Simulation summary

1. gas-phase reaction CF2C(OH)CHC(CF3)OH → CF2CCHC(CF3)O + H2O: r2SCAN-D4//PBE0-D3(BJ) (remark: not checked against measurements) molar enthalpy of reaction at 298 K 126.0 kJ/mol
2. Al diffusion along the coincidence interface of Cu(111) with two sheets of 2H-MoS2, matched at 19:12 surface cells, rotated by 6.6°, MoS2 strained by -0.2% and -0.2%: r2SCAN+rVV10 (remark: the same calculation in r2SCAN missed its lab check; an idealized interface) migration energy of the substitutional aluminum–copper vacancy complex along [-101] 1.28 eV, migration energy of the substitutional aluminum–copper vacancy complex along [1-21] 1.28 eV
3. the reaction Ti(HN(CH3)2)(N(CH3)2)(NH2)(Cp)* → Ti(N(CH3)2)(NH2)(Cp)* + HN(CH3)2* on N/Ti-terminated TiN(100): harmonic transition-state theory on optB88-vdW//rev-vdW-DF2 (remark: the same calculation in rev-vdW-DF2 missed its lab check on barriers) log10(kf/s⁻¹) at 200 °C 9.8, log10(kf/s⁻¹) at 300 °C 10.4, log10(kf/s⁻¹) at 400 °C 10.8, log10 kb (s⁻¹ per site, unit coverages) at 300 °C -2.5
4. hydroxylated α-cristobalite SiO2(101) with 4.9 single silanols per nm², reaction O-Co(iPr-amd)* + N2H4 → O-Co(NHNH2)* + HiPr-amd (co-reactant's ligand exchange; following O-H* + Co(iPr-amd)2 → O-Co(iPr-amd)* + HiPr-amd; the grafted Co is bonded to one O and one OH of the surface; iPr-amd = N,N'-diisopropylacetamidinato), 1.63 nm² cell: r2SCAN+rVV10 (remark: not checked against measurements; the reference surface isn't in its lowest form; the reference surface relaxed to a lower form) adsorption energy prior to reaction, negative for binding -1.38 eV, energy of reaction between isolated reactants and isolated products 0.56 eV, E_rxn at the most stable site found (separated products vs. separated reactants) 0.39 eV, energy change from separated reactants to products still adsorbed on the surface -1.24 eV, desorption energy of the gas-phase product 1.79 eV
5. rutile TiO2, rhenium on the titanium site: r2SCAN with HSE06 band edges (remark: spin-orbit coupling matters here, and is left out; less sure for a partly filled d or f shell; the host's gap is unsure) (+2/+3) level relative to the valence band maximum 1.92 eV, (+2/+3) level's depth below the conduction band minimum 1.46 eV
6. WO3 in #14, rhenium on the tungsten site, with the pure elements as reservoirs: r2SCAN with HSE06 band edges (remark: not checked against measurements) defect formation energy with EF halfway between the VBM and CBM 1.70 eV, q minimizing the formation energy E_f(q) at EF = Eg/2 above the VBM 1 e
7. O vacancy close to the o-HfO2(100)/a-SiO2 heterointerface, 0.7 Å into the orthorhombic HfO2 from interface 1, at a site bonded to 2 Hf: r2SCAN meta-GGA (remark: one site in one model; a lower state of another sort isn't counted; the same calculation in HSE06 missed its lab check) Et − EV (+2/+1, o-HfO2) 3.59 eV
8. clean monoclinic ZrO2(-111) slab, surface Zr atom (bonded to 5 O, and to C of the adsorbate; 1.0 Å below the adsorbate-free surface's top heavy atom) beside reacted CF2 (split into CF (on O and Zr) and F (on Zr)), coverage 0.75 per nm²: r2SCAN ΔSCF on r2SCAN+rVV10 geometries (remark: its lab check passed, but had no case like this; its calibration, in a metal, may not carry over; other products may be lower; less sure for a transition metal in a compound) Zr 3d5/2 BE (vs. E_vac of the adsorbate-free surface, one-point calibration to experiment) 186.67 eV
9. SiH2I2* → SiHI2* + H* over Si-terminated tetragonal MoSi2(112) in the presence of 9.7 CO per nm², 1.24 nm² cell: harmonic transition-state theory on r2SCAN+rVV10//rev-vdW-DF2 (remark: the same calculation in rev-vdW-DF2 missed its lab check on clean surfaces' barriers; the surface itself rearranges; the layer rearranges into a lower form than its reference; an adsorbed state may be short-lived; the layer has a lower arrangement that the search missed; counts from the reactant's rearranged layer; the top may be too high, as its layer is in a higher form than the reactant's; may include a further rebuilding of the surface) log10(kf/s⁻¹) at 200 °C -28.0, log10(kf/s⁻¹) at 300 °C -20.8, log10(kf/s⁻¹) at 400 °C -15.7
10. non-crystalline In-Zn oxide of metal composition In:Zn = 5:1, In atom (neighbours O at 2.05, 2.08, 2.15, 2.43 and 2.45 Å; H at 1.90 Å; nearest metal In at 3.13 Å; 1.9 Å from the defect) at an O vacancy holding one H (charge +1; as H on metal; the missing O was bonded to 4 In; nearest metals In at 2.0 Å, In at 2.3 Å, In at 2.5 Å, In at 2.9 Å and Zn at 3.4 Å): LAK on r2SCAN geometries (remark: such values missed their lab check, which had only other elements; a learned potential made the glass) ¹¹⁵In quadrupole coupling C_Q (eQV_zz/h) 175 MHz, EFG tensor asymmetry 0.79
11. monoclinic HfO2(-111) after fluorination to a coverage of 18.3 F/nm², one impact of a neutral 50 eV Xe atom, incident along the normal, on a line that passes 1.14 Å from F 1.0 Å above the top and 1.30 Å from Hf 0.5 Å below the top, slab at 0 K: RPBE on r2SCAN geometries (remark: not checked against measurements; one trajectory, not a mean) residual energy change ΔE (relaxed slab and departed species at rest minus unperturbed slab and free projectile) 1.75 eV
12. Ti2N in #136, vacancy-mediated indium diffusion, on Ti's site, paired with a vacancy of Ti: RPBE on r2SCAN geometries (remark: not checked against measurements; activation energies built on it missed their lab check) migration barrier Em (∥ [001]) 2.32 eV, upper limit on the migration energy for diffusion in all three dimensions 2.86 eV, energy of the highest solute–vacancy exchange transition state above the lowest-energy solute–vacancy pair 0.69 eV